Crystal, Space group, Case, Functional, Remark, Result
m-hafnia, -, "Te on the O site (Te_O), O site type: 4 × Hf at mean 2.20 Å, spin polarization 1 μB at q = +5 and 0 μB at q = +4, metastable minimum used for q = +4", HSE06, "it has rearranged away from the named sites; one charge is never the lowest (negative U); an unsure charge correction; the host also self-traps holes; such barriers missed their lab check, and real ones can be far lower", classical capture barrier from the configuration-coordinate curves (hole capture at charge +4) 0.02 eV; Marcus capture barrier (hole capture at charge +4) 0.02 eV
wurtzite gallium nitride, "P6₃mc, No. 186", "native N interstitial (Nᵢ), overall spin moment 1 μB when the defect charge is +2, 2 μB when it is +1", HISS, "from an extrapolated curve; such barriers missed their lab check, and real ones can be far lower", classical capture barrier from the configuration-coordinate curves (electron capture at charge +2) 0.92 eV
monoclinic zirconium dioxide, -, "Re on the Zr site (Re_Zr), overall spin moment 1 μB when the defect charge is -4, 0 μB when it is -5", DD-r2SCAN, "one charge is never the lowest (negative U); such barriers missed their lab check, and real ones can be far lower", classical capture barrier from the configuration-coordinate curves (electron capture at charge -4) 0.00 eV; Marcus capture barrier (electron capture at charge -4) 0.00 eV
IGZO (InGaZnO₄), "P2/m, No. 10", "N-vacancy pair (N_O–V_O), cation-ordered, O sites with 2 Ga + 2 Zn (mean 2.03 Å) and 3 In + 1 Zn (mean 2.12 Å) neighbours, moment 0 μB in charge state +3 and 1 μB in charge state +2", r2SCAN, "one charge is never the lowest (negative U); a lower electronic state was found; the pair isn't bound at some charges; an unsure charge correction; one charge would lose its carrier to a band; one vibration describes it poorly; from an extrapolated curve; such barriers missed their lab check, and real ones can be far lower", classical capture barrier from the configuration-coordinate curves (electron capture at charge +3) 0.65 eV
β-silicon nitride, -, "native Si interstitial (Siᵢ), overall spin moment 0 μB when the defect charge is 0, 1 μB when it is -1", r2SCAN, "the spin is unsure; a lower electronic state was found; one vibration describes it poorly; from an extrapolated curve; such barriers missed their lab check, and real ones can be far lower", classical capture barrier from the configuration-coordinate curves (electron capture at charge 0) 0.01 eV
quartz (silica), "P3₂21, No. 154", "Os on the Si site (Os_Si), overall spin moment 1 μB when the defect charge is +1, 0 μB when it is 0", HISS, "the spin is unsure; from an extrapolated curve; such barriers missed their lab check, and real ones can be far lower", classical capture barrier from the configuration-coordinate curves (hole capture at charge 0) 1.48 eV
β-gallium(III) oxide, "C2/m, No. 12", "interstitial N atom (Nᵢ), total spin moment of 1 μB in the 0 charge state and 0 μB in the -1 charge state, with a metastable structure in the 0 charge state", HSE06, "the carrier changes its orbital on the way; the host also self-traps holes; from an extrapolated curve; such barriers missed their lab check, and real ones can be far lower", classical capture barrier from the configuration-coordinate curves (hole capture at charge -1) 0.27 eV
c-silicon, -, "vacancy-F pair (V_Si–Fᵢ), overall spin moment 1 μB when the defect charge is 0, 2 μB when it is -1", DD-r2SCAN, "a lower electronic state was found; the spin is unsure; from an extrapolated curve; such barriers missed their lab check, and real ones can be far lower", classical capture barrier from the configuration-coordinate curves (electron capture at charge 0) 0.01 eV
4H-silicon carbide, -, "Rh on the Si site (Rh_Si), at a hexagonal (h) Si lattice site, total spin moment 0 μB in the +1 charge state and 1 μB in the 0 charge state", HSE06, "from an extrapolated curve; such barriers missed their lab check, and real ones can be far lower", classical capture barrier from the configuration-coordinate curves (electron capture at charge +1) 1.17 eV
w-aluminum nitride, -, "Ru on the Al site (Ru_Al), overall spin moment 1 μB when the defect charge is +2, 0 μB when it is +1", r2SCAN, "such barriers missed their lab check, and real ones can be far lower", classical capture barrier from the configuration-coordinate curves (hole capture at charge +1) 0.00 eV; Marcus capture barrier (hole capture at charge +1) 0.00 eV
zinc-blende SiGe, F-43m, "S on Si's site, an ordered alloy, net spin 0 μB at charge +2 and 1 μB at charge +1", r2SCAN, "such barriers missed their lab check, and real ones can be far lower", classical capture barrier from the configuration-coordinate curves (hole capture at charge +1) 0.10 eV; Marcus capture barrier (hole capture at charge +1) 0.10 eV
bixbyite indium(III) oxide, -, "Ni on the In site (Ni_In), 6-coordinate In site, mean In–O bond length 2.18 Å, spin-only moments 0 μB (charge +1) and 1 μB (charge 0)", HSE06, "a lower electronic state was found; the host also self-traps holes; such barriers missed their lab check, and real ones can be far lower", classical capture barrier from the configuration-coordinate curves (hole capture at charge 0) 0.00 eV; Marcus capture barrier (hole capture at charge 0) 0.00 eV
rutile titanium dioxide, -, "Ag on the Ti site (Ag_Ti), total spin moment of 1 μB in the 0 charge state and 0 μB in the -1 charge state, with a metastable structure in the 0 charge state", r2SCAN, "the spin is unsure; the carrier changes its orbital on the way; depends on the cell's size; the host also self-traps holes; such barriers missed their lab check, and real ones can be far lower", classical capture barrier from the configuration-coordinate curves (hole capture at charge -1) 0.04 eV; Marcus capture barrier (hole capture at charge -1) 0.04 eV
HfZrO4, Pc, "W on Hf's site, net spin 1 μB at charge +1 and 2 μB at charge 0", HISS, "such barriers missed their lab check, and real ones can be far lower", classical capture barrier from the configuration-coordinate curves (electron capture at charge +1) 0.63 eV; Marcus capture barrier (electron capture at charge +1) 0.62 eV
diamond-cubic Ge, Fd-3m, "Cr on Ge's site, net spin 2 μB at charge 0 and 3 μB at charge -1", DD-r2SCAN, "may be a broken-symmetry spin state; the carrier changes its orbital on the way; from an extrapolated curve; such barriers missed their lab check, and real ones can be far lower", classical capture barrier from the configuration-coordinate curves (electron capture at charge 0) 0.11 eV; classical capture barrier from the configuration-coordinate curves (hole capture at charge -1) 0.15 eV
α-aluminum oxide, -, "interstitial Co atom (Coᵢ), total spin moment of 2 μB in the +3 charge state and 3 μB in the +2 charge state, with a metastable structure in the +3 charge state", HSE06, "a lower electronic state was found; such barriers missed their lab check, and real ones can be far lower", classical capture barrier from the configuration-coordinate curves (hole capture at charge +2) 0.02 eV; Marcus capture barrier (hole capture at charge +2) 0.03 eV